Calculated properties

## LaNiSi2 (space group Cmcm), axes c < a < b
r²SCAN results
lattice constant a: 4.229 Å
lattice constant b: 16.625 Å
lattice constant c: 4.096 Å

## anatase-phase TiO2 in which zirconium replaces 1 of the titanium atoms in 8 formula units, (101) film at -2% biaxial strain, space group Cm, the ideal anatase cell's axes
PBEsol results
remark: not checked against measurements
lattice constant a: 3.838 Å
lattice constant b: 3.720 Å
lattice constant c: 9.656 Å
volume per formula unit: 34.43 Å³
largest deviation of a cell angle from 90°: 2.6 degrees

## rutile TiO2, (100) film strained 25% of the way to the lattice of SnO2, space group Pnn2, the ideal rutile cell's axes
r2SCAN+rVV10 results
remark: not checked against measurements
lattice constant a: 4.508 Å
lattice constant b: 4.625 Å
lattice constant c: 3.013 Å
volume per formula unit: 31.41 Å³

## layered hexagonal (held flat) Al0.75Sc0.25N with B on 8.33% of the cation sites, clamped to the wurtzite phase's (0001) plane at +1% biaxial strain, one quasi-random Al32Sc12B4N48 cell
PBEsol results
remark: not checked against measurements
lattice constant a: 3.243 Å
lattice constant c: 4.478 Å

## Li-Zr codoped zincblende GaN with 4.17% and 8.33% of the cations replaced, respectively, zero stress, one Ga42Zr4Li2N48 special quasirandom structure (SQS)
LDA results
remark: not checked against measurements
lattice constant a: 4.500 Å

## silicon-alloyed rutile TiO2 containing 1 Si in place of Ti per 8 formula units, stress-free, space group C2/m, the ideal rutile cell's axes a ≤ b
r2SCAN+rVV10 results
remark: not checked against measurements
lattice constant a: 4.539 Å
lattice constant b: 4.539 Å
lattice constant c: 2.921 Å
volume per formula unit: 30.09 Å³
largest deviation of a cell angle from 90°: 0.2 degrees

## wurtzite AlN alloyed with B at 16.7% of the cation sites, (0001) film, biaxial strain ε = +2%, one quasi-random cation arrangement in an Al40B8N48 cell
PBEsol results
remark: not checked against measurements
lattice constant a: 3.085 Å
lattice constant c: 4.786 Å

## polar orthorhombic (Pca21) ZrO2 with Ce on 6.25% of the cation sites, (111) film at -3% biaxial strain, one quasi-random Zr30Ce2O64 cell
r2SCAN+rVV10 results
remark: not checked against measurements
lattice constant a: 5.213 Å
lattice constant b: 5.043 Å
lattice constant c: 5.074 Å